{"compound": "monoclinic SrIr5Zn7", "space_group": "C2, no. 5", "system": "gallium atom occupying a zinc lattice site (next to 4 Ir and 6 Zn), on 1 of 14 sublattice sites", "method": "HSE", "density of states within about 0.4 eV of the Fermi level [states/eV per atom]": 0.379}
{"compound": "La3Ru2Cu4", "space_group": "C2/m", "system": "(010) surface, 8.4 Å film", "method": "r²SCAN", "work function [eV]": 3.30}
{"compound": "ScRhGa5", "space_group": "P4/mmm", "method": "r²SCAN", "density of states within about 0.4 eV of the Fermi level [states/eV per atom]": 0.280}
{"compound": "tetragonal La2Cu3ZnAl4", "space_group": "P-4m2, no. 115", "system": "neutral aluminum vacancy (site 3 of 3), 30-atom supercell", "method": "r²SCAN", "density of states within about 0.4 eV of the Fermi level [states/eV per atom]": 0.583}
{"compound": "monoclinic Ba2SiO2S2", "space_group": "P2_1/m, no. 11", "system": "(010)-oriented surface, 15.1 Å thick film", "method": "HSE12s", "electron affinity [eV]": 1.74}
{"compound": "orthorhombic Hf4Bi5Sb3", "space_group": "Fmm2, no. 42", "method": "BLYP", "remark": "doubtful: it includes the strain energy of another functional's geometry", "formation energy [eV/atom]": 0.00}
{"compound": "tetragonal ordered Hf0.5Zr0.5Ag", "space_group": "P4mm, no. 99", "method": "OFR2", "remark": "doubtful: it includes the strain energy of another functional's geometry", "formation energy [eV/atom]": -0.13}
{"compound": "monoclinic Mg6Pt5Au", "space_group": "P2/m, no. 10", "system": "calcium atom occupying a magnesium lattice site (next to 2 Au, 4 Mg and 6 Pt), on 1 of 12 sublattice sites", "method": "HSE", "density of states within about 0.4 eV of the Fermi level [states/eV per atom]": 0.209}
{"compound": "tetragonal Ti2PdGe2", "space_group": "P4/mbm, no. 127", "method": "r2SCAN+SOC", "density of states within about 0.4 eV of the Fermi level [states/eV per atom]": 0.633}
{"compound": "hexagonal Zr3Ti3Ge2P", "space_group": "P-62m, no. 189", "system": "neutral boron interstitial, relative to the pure elements, supercell of 27 atoms", "method": "HSE", "remark": "doubtful: it includes the strain energy of another functional's geometry", "formation energy [eV]": 1.09}
{"compound": "Sc6Ag5Sn", "system": "(001) film, about 7 Å thick ({110} on the underlying cubic axes), with Mg for the outermost Ag", "method": "HSE", "work function [eV]": 4.16}
{"compound": "CoMgIn3", "space_group": "Pm-3m", "method": "mBEEF", "calculated band gap [eV]": 0.00}
{"compound": "orthorhombic Ca4AuSnN2", "space_group": "Amm2, no. 38", "system": "(110)-oriented surface, 7.1 Å thick film", "method": "r²SCAN", "density of states within about 0.2 eV of the Fermi level [states/eV per atom]": 0.441}
{"compound": "tetragonal AgSn4Sb5", "space_group": "I4/mmm, no. 139", "system": "neutral tin-on-silver antisite, 50-atom supercell", "method": "r²SCAN", "density of states within about 0.4 eV of the Fermi level [states/eV per atom]": 0.435}
{"compound": "tetragonal Cs2IBr3F2", "space_group": "I4mm, no. 107", "method": "PET-MAD-S 1.6 (machine-learned potential)", "volume [Å³/atom]": 35.0}
{"compound": "monoclinic VPt4S3Se7", "space_group": "Cm, no. 8", "system": "two-dimensional (2D) nanosheet, 2 layers thick", "method": "mBEEF", "largest spin moment on one atom [μB]": 1.587}
{"compound": "orthorhombic TlTaSe3", "space_group": "Pnma, no. 62", "system": "(001)-oriented surface, 14.7 Å thick film", "method": "AM05", "electron affinity [eV]": 4.66}
{"compound": "Sc2VC2", "space_group": "C2/c", "system": "(010) surface, 9.7 Å film", "method": "r²SCAN", "mean distance to the nearest neighbour [Å]": 2.078, "distance between the film's outermost nuclei [Å]": 9.327, "shortest distance between two atoms [Å]": 1.940}
{"compound": "CrMn3S6", "space_group": "R-3", "system": "neutral Mn vacancy (site 2 of 2), 30-atom cell", "method": "GGA-PBEsol", "density of states within about 0.4 eV of the Fermi level [states/eV per atom]": 0.572, "spin polarisation near the Fermi level [%]": -21.67, "net spin moment of the cell [μB]": 12.51, "largest spin moment on one atom [μB]": 2.307}
{"compound": "monoclinic Hf2SnSe5Te", "space_group": "Cm, no. 8", "method": "r2SCAN+rVV10", "calculated smallest direct gap [eV]": 0.923}
{"compound": "rhombohedral Ag4Cu", "space_group": "R-3m, no. 166", "system": "(10-11)-oriented surface, 9.8 Å thick film", "method": "GGA-PBEsol", "surface energy [J/m2]": 1.12}
{"compound": "tetragonal La4Zn2O", "space_group": "I4/mmm, no. 139", "system": "(001)-oriented surface, 14.6 Å thick film", "method": "HSE12", "calculated band gap [eV]": 0.00}
{"compound": "orthorhombic Sc6Zn5Si", "space_group": "Cmmm, no. 65", "method": "HSE", "density of states within about 0.4 eV of the Fermi level [states/eV per atom]": 0.499}
{"compound": "cubic WCr4Ga", "space_group": "F-43m, no. 216", "system": "antimony atom occupying a chromium lattice site, on 1 of 16 sublattice sites", "method": "HSE", "density of states within about 0.4 eV of the Fermi level [states/eV per atom]": 0.383}
{"compound": "TaPd8", "space_group": "I4/mmm", "system": "(100) surface, 8.2 Å film", "method": "v2-sregTM", "density of states within about 0.2 eV of the Fermi level [states/eV per atom]": 1.009}
{"compound": "rhombohedral Ba7Al10", "space_group": "R-3m, no. 166", "system": "neutral aluminum vacancy (site 2 of 3), Ba-rich environment, 34 atoms per supercell", "method": "SG4", "remark": "doubtful: it includes the strain energy of another functional's geometry", "formation energy [eV]": 1.07}
{"compound": "hexagonal Hf4AuGeN2", "space_group": "P-6m2, no. 187", "system": "(11-20)-oriented surface, 6.4 Å thick film", "method": "r²SCAN", "work function [eV]": 3.60}
{"compound": "hexagonal LuCuSi", "space_group": "P6_3/mmc, no. 194", "system": "calcium atom occupying a lutetium lattice site, on 1 of 8 sublattice sites", "method": "r²SCAN", "density of states within about 0.4 eV of the Fermi level [states/eV per atom]": 0.283}
{"compound": "Zr2Se", "space_group": "P63/mmc", "system": "(11-20) surface, 6.9 Å film", "method": "BEEF-vdW", "density of states within about 0.2 eV of the Fermi level [states/eV per atom]": 0.991}
{"compound": "monoclinic Rb2ZrCl4Br2", "space_group": "C2/m, no. 12", "system": "(010)-oriented surface, 10.9 Å thick film", "method": "r²SCAN", "surface energy [J/m2]": 0.09}
{"compound": "Sr2ZnHg2Al", "space_group": "P-6m2", "method": "HSE", "calculated band gap [eV]": 0.00}
{"compound": "monoclinic YNbO4", "space_group": "P2/c, no. 13", "system": "(010)-oriented surface, 16.2 Å thick film", "method": "BEEF-vdW", "ionization energy [eV]": 7.35}